DFT results

With r2SCAN+U, we obtain for tetragonal ordered Sr0.25Ca0.75CrO2 in P4/mmm a shear modulus of 83 GPa and a Young's modulus of 204 GPa.
With r2SCAN, we obtain for BaZrO2 in P4/mmm a volume of 17.6 Å³/atom.
With r2SCAN, we obtain for Be8SiC5 in P-4m2 a shear modulus of 235 GPa and a Young's modulus of 513 GPa.
Calculations on hexagonal ordered Rb0.5Li0.5FeO2 in P6_322 with r2SCAN+U yield a formation energy of -1.84 eV/atom.